Task: estimate the PBEsol, quasi-harmonic to first order result for Ni3InN (Pm-3m).
Answer: average linear thermal expansion coefficient at 300 K (PBEsol) 11.6 ×10⁻⁶ K⁻¹, linear thermal expansivity α averaged from 300 K to 1000 K using the PBEsol functional 12.8 ×10⁻⁶ K⁻¹ and PBEsol Grüneisen parameter γ at 300 K 2.16